## ZnTe, vacancy–aluminum complex (V_Te–Al_Zn), charge +1, Cs symmetry, local vibrational mode: the 2nd highest of 4
r2SCAN results
remark: the structure may be metastable in r2SCAN
harmonic vibrational frequency: 273 cm-1
ω_harm (64-site cell, 1 k-point): 273 cm-1

## CdTe, phosphorus–silver complex (P_Te–Ag_Cd), charge -1, C3v symmetry, local vibrational mode: the 2nd highest of 2
r2SCAN results
remark: a nearby empty level may soften the modes too much
harmonic vibrational frequency: 236 cm-1
ω_harm (64-site cell, 1 k-point): 244 cm-1

## hydroxylated m-HfO2(-111) (2.3 terminal OH and 2.3 μ-OH per nm²), band of the twist of CH2 bonded to C and Si (mixed with the rock of CH3 bonded to C; the lower in wavenumber of 2 such; one mode per cell) at the reacting site after the step O-H* + Si(nPr)Cl3 → O-Si(nPr)Cl2* + HCl, computational cell 1.3 nm² in area
rev-vdW-DF2 results
remark: such values missed their lab check in r2SCAN+rVV10; the product may have lower forms
harmonic frequency: 990 cm-1

## alpha-cristobalite SiO2 (101) surface carrying 4.9 × 10¹⁴ single silanols/cm², band of the antisymmetric Si-O stretch of O bonded to two Si (one mode per cell) at the reacting site before the step O-SiH3* + H2O → O-SiH2(OH)* + H2 (earlier: SiH3(NiPr2) binds at O-H and loses NiPr2 as HNiPr2), computational cell 1.6 nm² in area
r2SCAN+rVV10 results
remark: such values missed their lab check in r2SCAN+rVV10
harmonic frequency: 1162 cm-1
harmonic band position after H → D exchange: 1154 cm-1

## baddeleyite (ZrO2), germanium–carbon complex (Ge_Zr–C_O), charge +2, at a 3-fold site of O, C1 symmetry, local vibrational mode: the 2nd highest of 2
RPBE at r2SCAN's lattice results
remark: its lab check passed, but had no case like this
harmonic vibrational frequency: 1311 cm-1

## bare Mo(110), band of the symmetric C-H stretch of CH3 bonded to Pt (one mode per cell) at the reacting site after the step Pt(MeCp)Me3 → Pt(MeCp)Me2* + Me*, 1.1 nm² cell
r2SCAN+rVV10 results
remark: such values missed their lab check in r2SCAN+rVV10; other bonds also changed, which the equation doesn't show; the product may have lower forms
harmonic frequency: 2991 cm-1
Morse-corrected vibrational frequency: 2860 cm-1
harmonic band position after H → D exchange: 2140 cm-1

## hydroxylated bixbyite Y2O3(111), with 3.1 bridging OH per nm², band of the O-H stretch of OH bonded to three Y (one mode per cell) at the reacting site after the step O-H* + MoO2Cl2 → O-MoO2Cl* + HCl, 1.9 nm² cell
r2SCAN+rVV10 results
remark: such values missed their lab check in r2SCAN+rVV10; the product may have lower forms
harmonic frequency: 3819 cm-1
Morse-corrected vibrational frequency: 3631 cm-1
harmonic band position after H → D exchange: 2780 cm-1

## (2×1)-reconstructed Ge(100) surface with each dimer atom capped by a single Cl, band of the Ge-Cl stretch of Cl bonded to Ge (8 modes per cell), computational cell 1.3 nm² in area
rev-vdW-DF2 results
harmonic band position averaged over modes with intensities as weights: 395 cm-1

## wurtzite GaN [P63mc], P on N's site next to P on N's site, charge 0, Cs symmetry, local vibrational mode: the 3rd highest of 4, in a phonon gap
r2SCAN results
remark: its lab check passed, but had no case like this
harmonic vibrational frequency: 479 cm-1

## hydroxylated hexagonal La2O3(0001), with 10.0 OH per nm², band of the O-H stretch of OH bonded to Hf and La (one mode per cell) at the reacting site after the step O-HfCl3* + H2O → O-HfCl2(OH)* + HCl (earlier: HfCl4 binds at O-H and loses Cl as HCl), 1.2 nm² cell
r2SCAN+rVV10 results
remark: such values missed their lab check in r2SCAN+rVV10; one of several forms of this termination; the product may have lower forms
harmonic frequency: 3818 cm-1
Morse-corrected vibrational frequency: 3632 cm-1
harmonic band position after H → D exchange: 2779 cm-1

## H2S-covered zinc-blende ZnS(110) (one molecule per topmost Zn, degree of dissociation into SH and H equal to 1/3), band of the S-H stretch of weakly hydrogen-bonded SH bonded to three Zn (one mode per cell) at the reacting site after the step S-H* + HfCl4 → S-HfCl3* + HCl, computational cell 1.2 nm² in area
r2SCAN+rVV10 results
remark: the product may have lower forms
harmonic frequency: 2355 cm-1
harmonic band position after H → D exchange: 1693 cm-1

## clean Ir(111) surface, band of the symmetric C-H stretch of CH3 bonded to Ir (one mode per cell) at the reacting site after the step Pt(MeCp)Me3 → Pt(MeCp)Me2* + Me*, computational cell 1.0 nm² in area
r2SCAN+rVV10 results
remark: such values missed their lab check in r2SCAN+rVV10; other bonds also changed, which the equation doesn't show; the product may have lower forms
harmonic frequency: 2985 cm-1
Morse-corrected vibrational frequency: 2851 cm-1
harmonic band position after H → D exchange: 2134 cm-1

## ZnO, aluminum at the zinc position, charge +1, C3v symmetry, local vibrational mode: the highest of 5, 2-fold degenerate
RPBE at r2SCAN's lattice results
remark: its lab check passed, but had no case like this
harmonic vibrational frequency: 697 cm-1

## bare Ru(0001), gain peak (mostly the antisymmetric N-C stretch of CH3 bonded to N) in the infrared difference spectrum (after less before, reacting groups only, field normal to the surface, 20 cm-1 line width) of the step Ta(NMe2)5 → Ta(NMe2)4* + NMe2*, 1.0 nm² cell
r2SCAN+rVV10 results
remark: such values missed their lab check in r2SCAN+rVV10; the product may have lower forms
harmonic frequency: 1151 cm-1

## InP, oxygen at the phosphorus position, charge +1, Td symmetry, local vibrational mode: the only one, 3-fold degenerate, in a phonon gap
HSE06 at r2SCAN's lattice results
remark: its lab check passed, but had no case like this
ω_harm (64-site cell, 1 k-point): 260 cm-1

## AlN(10-10), with one OH on each top Al and one H on each top N, band of the rock of CH3 bonded to Si (mixed with the bend of OH bonded to Al; the higher in wavenumber of 2 such; 4 modes per cell) at the reacting site after the step O-H* + SiMe3(NMe2) → O-SiMe3* + HNMe2, 0.9 nm² cell
r2SCAN+rVV10 results
remark: the product may have lower forms
harmonic band position averaged over modes with intensities as weights: 854 cm-1
harmonic band position after H → D exchange: 708 cm-1